DFT results

Crystal & System & Theory & Remark & Result \\
\hline
hydroxylated (101) surface of α-cristobalite SiO$_2$, 4.9 OH nm⁻², all single silanols & reaction O-HfCl3* + MeNH2 → O-HfCl2(NHMe)* + HCl (co-reactant's ligand exchange; following O-H* + HfCl4 → O-HfCl3* + HCl; the grafted Hf is bonded to one O and one OH of the surface), 1.63 nm² slab cell & transition-state theory on HSE06-D3(BJ)//r2SCAN+rVV10 & r2SCAN+rVV10 missed its lab check on barriers; a lower path may exist; the products lie above the transition state; the saddle may be that of another motion & log₁₀ of the rate of crossing the barrier from the gas, per free site, in s⁻¹, at p = 1 Torr and T = 300 °C -2.4; log₁₀ of the rate of crossing the barrier from the gas, per free site, in s⁻¹, at p = 1 Torr and T = 400 °C -1.6; log k (base 10, s⁻¹) referenced to the adsorbed state, T = 100 °C -10.0; log k (base 10, s⁻¹) referenced to the adsorbed state, T = 200 °C -4.8; log k (base 10, s⁻¹) referenced to the adsorbed state, T = 300 °C -1.3; log k (base 10, s⁻¹) referenced to the adsorbed state, T = 400 °C 1.1 \\
otherwise H-terminated Si(110) & reaction SiHCl3(g) → SiCl3* + H* (dissociative adsorption) at two top atoms that surface each other across a trough (bare Si and bare Si), 1.25 nm² slab cell & transition-state theory on HSE06-D3(BJ)//r2SCAN+rVV10 & r2SCAN+rVV10 missed its lab check on barriers & log₁₀ of the rate of crossing the barrier from the gas, per free site, in s⁻¹, at p = 1 Torr and T = 400 °C 3.7; log₁₀ of the rate of crossing the barrier from the gas, per free site, in s⁻¹, at p = 1 Torr and T = 600 °C 3.4; log₁₀ of the rate of crossing the barrier from the gas, per free site, in s⁻¹, at p = 1 Torr and T = 800 °C 3.2; log₁₀ of the rate of crossing the barrier from the gas, per free site, in s⁻¹, at p = 1 Torr and T = 1000 °C 3.2; log k (base 10, s⁻¹) referenced to the adsorbed state, T = 400 °C 11.1; log k (base 10, s⁻¹) referenced to the adsorbed state, T = 600 °C 11.4 \\